Computed values

At the PBEsol at r2SCAN's lattice level, a N-for-O substitution in MgO (defect charge +4, Cs point symmetry) shows an interatomic distance d_N–O from the defect N, averaged over 2 adjacent O atoms of 1.395 angstrom.